DFT results

Crystal; Symmetry; Method; Resistivity at 300 K of a square wire 8 nm wide in r2SCAN [μΩ cm]
IrLi; R3m, #160; r2SCAN; 10.0
SrBeSi; P63/mmc; r2SCAN; 71.8
LiPd2Cd; P4/mmm; r2SCAN; 14.2
AlGaZnHf; Pmmm, #47; r2SCAN; 25.6
AlB2-type BaGa2; P6/mmm; r2SCAN; 84.2
LaPd2Be2C; I4/mmm; r2SCAN; 23.8
Sn2RhBaSb; I4mm, #107; r2SCAN; 57.3
InRh2Y; Fm-3m, #225; r2SCAN; 54.3
lanthanum nickel dicarbide; Cc, #9; r2SCAN; 111.4
CuZr3; P4/mmm, #123; r2SCAN; 54.9
Pd3Ca; Pm-3m, #221; r2SCAN; 30.1
LiIr3; Imm2; r2SCAN; 12.1